formula, space group, system, theory, atomic volume [Å3/atom]
triclinic ordered ZnSn0.75Ge0.25N2, "P1, no. 1", P = 15 GPa, PBEsol, 11.8